Simulation summary

an O vacancy with added NH near the interface of orthorhombic HfO2(100) on amorphous SiO2, 0.7 Å into the orthorhombic HfO2 from interface 1
functional: HSE06
remark: one site in one model; the passivant doesn't stay bonded at the defect; includes a wider rearrangement of the stack; its depth differs with its charge; this method missed its lab check
CTL (+6/+4) relative to the o-HfO2 VBM: 1.68 eV

an O vacancy near the interface of orthorhombic HfO2(100) on amorphous Al2O3, 5.9 Å into the orthorhombic HfO2 from interface 1, at a site bonded to 3 Hf
functional: r2SCAN
remark: one site in one model; a metastable level in HSE06; the same calculation in HSE06 missed its lab check
CTL (+1/0) relative to the o-HfO2 VBM: 3.40 eV
CTL (0/-1) relative to the o-HfO2 VBM: 4.45 eV
CTL (-1/-2) relative to the o-HfO2 VBM: 4.33 eV